Li2H6SO3 [Amm2, orthorhombic] by rVV10 (remark: doubtful: the cell and its end members may not have kept one structure) → LiH3O2–LiH3S2 mixing energy (C2/m endmembers as reference) 22.45 meV/atom
Li2H6S3O [Cm, monoclinic] by HSE06+D3 (remark: doubtful: the cell and its end members may not have kept one structure) → LiH3O2–LiH3S2 mixing energy (C2/m endmembers as reference) 61.35 meV/atom